DFT results

InTaO4 in Cmmm, +4.5% shear strain between [010] and [100] / PBEsol / E_strain 2.077 meV/atom / shear stress 1.216 GPa
laitakarite (Bi4Se3), -4.5% [1-100] uniaxial strain, lateral dimensions fixed / rVV10 / E_strain 15.33 meV/atom / uniaxial tensile stress (negative in compression) -3.613 GPa
ScBiS2 in C2/c, -1.6% axial strain in the [010] direction / MACE-MPA-0 (machine-learned potential) / E_strain 0.989 meV/atom / uniaxial tensile stress (negative in compression) -0.867 GPa
SnSiGe2 in Pm, +2% uniaxial strain along [010] / GFN1-xTB (tight binding) / E_strain 2.213 meV/atom / uniaxial tensile stress (negative in compression) 1.324 GPa
K2SeI4 in I4/mmm, [001]–[110] shear strain: +3.38% / r2SCAN-L / E_strain 0.593 meV/atom / shear stress 0.129 GPa
zinc blende GaSb, +0.8% isotropic strain within the (111) plane / LAK / E_strain 1.578 meV/atom / mean in-plane stress (negative in compression) 0.885 GPa
ZrRhNiCu in Pmmm, +1.5% axial strain in the [001] direction / PET-OMAD-S (machine-learned potential) / E_strain 2.025 meV/atom / uniaxial tensile stress (negative in compression) 3.118 GPa
SnSi2Ge3 in I-4m2, +2% axial strain in the [001] direction / r2SCAN-L / E_strain 0.565 meV/atom / uniaxial tensile stress (negative in compression) 1.949 GPa
InGaAl4P6 in P3m1, -3% isotropic strain within the (0001) plane / PBEsol / E_strain 22.17 meV/atom / mean in-plane stress (negative in compression) -5.794 GPa
Cd2Zn2S3Se in Cmm2, +3.6% uniaxial strain along [010], other dimensions held / WC / E_strain 8.965 meV/atom / uniaxial tensile stress (negative in compression) 3.535 GPa
YClBr2 in C2/m, +1.5% isotropic strain within the (001) plane / r2SCAN+D3(BJ) / E_strain 1.813 meV/atom / mean in-plane stress (negative in compression) 0.559 GPa
ordered AlAs0.5Sb0.5 in R3m, -1% axial strain in the [11-20] direction / PBEsol / E_strain 0.741 meV/atom / uniaxial tensile stress (negative in compression) -0.893 GPa
AgAl4 in R-3m, +1% uniaxial strain along [11-20] / PET-OMAD-S (machine-learned potential) / E_strain 0.416 meV/atom / uniaxial tensile stress (negative in compression) 0.817 GPa
B1 CdS, +4.5% [001] uniaxial strain, lateral dimensions fixed / PBEsol / E_strain 14.80 meV/atom / uniaxial tensile stress (negative in compression) 4.858 GPa
Cu2CdGeSeTe3 in Cm, +1.5% equibiaxial strain in (001), other strain components zero / MACE-MPA-0 (machine-learned potential) / E_strain 3.801 meV/atom / mean in-plane stress (negative in compression) 1.389 GPa
3R beta-CuCNS in R3m, -1% uniaxial strain along [11-20] / MACE-MPA-0 (machine-learned potential) / E_strain 0.151 meV/atom / uniaxial tensile stress (negative in compression) -0.275 GPa
thortveitite-type Sc2Ge2O7 in C2/m, +1.5% equibiaxial strain in (100), other strain components zero / PBEsol / E_strain 5.344 meV/atom / mean in-plane stress (negative in compression) 4.487 GPa
ScAgGa in P-6m2, +1.5% uniaxial strain along [1-100] / PET-MAD-S 1.6 (machine-learned potential) / E_strain 1.866 meV/atom / uniaxial tensile stress (negative in compression) 2.118 GPa
GaBNP in P3m1, -1.5% isotropic strain within the (10-10) plane / PET-OMat-S (machine-learned potential) / E_strain 6.965 meV/atom / mean in-plane stress (negative in compression) -6.224 GPa
CdSe in R3m, -1% axial strain in the [1-100] direction / r2SCAN / E_strain 0.377 meV/atom / uniaxial tensile stress (negative in compression) -0.414 GPa
CaPdAl6 in P4/mmm, -2.4% isotropic strain within the (001) plane / SG4 (remark: doubtful) / E_strain 6.893 meV/atom
ZnO in F-43m, +3% axial strain in the [001] direction / PBEsol+D3 / E_strain 1.526 meV/atom / uniaxial tensile stress (negative in compression) 1.503 GPa
Zr4Mo4Al3Ga in Amm2, -2.4% biaxial strain in the (001) plane / r2SCAN (remark: doubtful) / E_strain 19.91 meV/atom
Ti2Rh in I4/mmm, -0.5% isotropic strain within the (100) plane / PET-MAD-S 1.6 (machine-learned potential) / E_strain 0.347 meV/atom / mean in-plane stress (negative in compression) -0.873 GPa
AlVO4 in F-43m, -2% isotropic strain within the (001) plane / r2SCAN / E_strain 4.123 meV/atom / mean in-plane stress (negative in compression) -1.578 GPa
Zn5S2SeTe2 in Cm, -1% biaxial strain in the (001) plane / SevenNet-0 (machine-learned potential) / E_strain 1.030 meV/atom / mean in-plane stress (negative in compression) -0.676 GPa
ordered Mg0.5Cd0.5O in R-3m, +1% isotropic strain within the (0001) plane / r2SCAN / E_strain 1.841 meV/atom / mean in-plane stress (negative in compression) 2.809 GPa
AuSiAs in R3m, +3% axial strain in the [11-20] direction / r2SCAN+SOC / E_strain 6.061 meV/atom / uniaxial tensile stress (negative in compression) 2.798 GPa
MgGeP2 in I-42d, +2% isotropic strain within the (100) plane / LDA / E_strain 4.956 meV/atom / mean in-plane stress (negative in compression) 1.837 GPa
In5GaAs3PSb2 in P1, -2.4% isotropic strain within the (010) plane / PET-MAD-S 1.6 (machine-learned potential) / E_strain 7.673 meV/atom / mean in-plane stress (negative in compression) -1.825 GPa
KAgF2 in P63/mmc, +3% biaxial strain in the (11-20) plane / r2SCAN+D3(BJ) / E_strain 5.233 meV/atom / mean in-plane stress (negative in compression) 1.814 GPa
ordered Sn0.5Si0.125Ge0.375 in Cm, +0.5% axial strain in the [001] direction / SevenNet-0+D3(BJ) (machine-learned potential) / E_strain 0.084 meV/atom / uniaxial tensile stress (negative in compression) 0.183 GPa